First-principles data

r2SCAN gives Sc5Au4In in P4/mmm a Sc 3d PDOS per atom integrated over occupied states of 1.9, a centre of gravity of the occupied Sc 3d states with respect to the Fermi energy of -2.32 eV, an Au 5d PDOS per atom integrated over occupied states of 9.6, a centre of gravity of the occupied Au 5d states with respect to the Fermi energy of -5.23 eV, an In 5s PDOS per atom integrated over occupied states of 1.2 and a centre of gravity of the occupied In 5s states with respect to the Fermi energy of -5.97 eV.
r2SCAN+rVV10 gives ScSe₂ in P1̄ a C45 of 5.7 GPa, a C46 of -7.7 GPa and a C56 of 5.1 GPa.
r2SCAN+rVV10 gives Cs3AuO in P63/mmc a calculated lowest direct bandgap including spin-orbit interaction of 1.57 eV.
r2SCAN predicts that Ba₂Ga₆PdRu in R3̄m has a bulk modulus B_0 of 75 GPa.
r2SCAN+rVV10 predicts that AgRbSe₃ in C2/c has an electron density-of-states effective mass of 0.35 m_e, a conduction band effective density of states N_c at 300 K of 5.1e+18 per cm³, a splitting between the lowest and second-lowest conduction bands of 0.86 eV, an effective hole mass of 0.86 m_e, a density of states effective mass of holes of 1.9 m_e and a 300 K effective density of valence-band states N_V of 6.8e+19 per cm³.
r2SCAN gives Ba5Rh3 in P63/mcm an average interband ε₂ between 800 and 2500 nm of 23.
r2SCAN+rVV10 shifted to the HSE06 gap predicts that C₅H₆AgClN₂O₄ in P1̄ has an absorption threshold for vertical transitions at α = 1 μm⁻¹ of 4.10 eV, a calculated onset energy in excess of the band gap E_g of 0.03 eV, an absorption threshold for vertical transitions at α = 10 μm⁻¹ of 4.40 eV, a direct absorption coefficient at 589 nm of 0.00 per μm and an ideal solar conversion efficiency of a 0.5 micron thick PV cell without phonon-assisted absorption of 0.0 %.
r2SCAN+rVV10 predicts that Al7Se10 in R32 has an energy separation between the two highest valence bands of 0.02 eV.